Calculated properties

Ga₄Ni₃Y (P4/mmm); DFT (r2SCAN); electrons per atom (filled shells, Ga 4p) 2.2; band centre from the Fermi level (filled shells, Ga 4p) -3.65 eV
PtTa₂S₇ (C2/m); r2SCAN+rVV10; electrons per atom (filled shells, Pt 5d) 8.4; band centre from the Fermi level (filled shells, Pt 5d) -4.32 eV; electrons per atom (filled shells, Ta 5d) 3.6; electrons per atom (filled shells, S 3p) 4.4; band centre from the Fermi level (filled shells, S 3p) -3.64 eV